Calculated properties

## Si, substitutional N impurity next to a substitutional Sb impurity (N_Si–Sb_Si), charge 0, C3v symmetry
RPBE at r²SCAN's lattice results
N–Si separation averaged over 3 neighbours of the defect's nitrogen atom (64-site supercell, single-k-point sampling): 1.851 Å